* Si dangling bond backed by two C and one N near the nitrided SiO$_2$/4H-SiC(11$\bar{2}$0) interface, 0.6 Å into the 4H-SiC from interface 1, total charge 0, reaction: Si• + NH3 → Si-NH2 + H: r2SCAN+rVV10 (remark: one path at one site in one model; the bonds that change differ from those named; not checked against measurements) energy of the initial state with respect to the neutral dangling bond plus free NH$_3$ -0.90 eV, TS energy referenced to the separated reactants, neutral dangling bond and gas-phase NH$_3$ 0.31 eV, energy of the final state with respect to the neutral dangling bond plus free NH$_3$ 0.08 eV
* near-interface Si dangling bond with three Si back-bonds at HfO$_2$/Si(001), 0.7 Å into the Si from interface 2, the lower (001) face of Si against HfO2, total charge 0, reaction: Si• + NH3 → Si-NH2 + H: RPBE (remark: one path at one site in one model; the released atom ends up bonded, not free; not checked against measurements) energy of the initial state with respect to the neutral dangling bond plus free NH$_3$ 0.15 eV, energy of the final state with respect to the neutral dangling bond plus free NH$_3$ 0.07 eV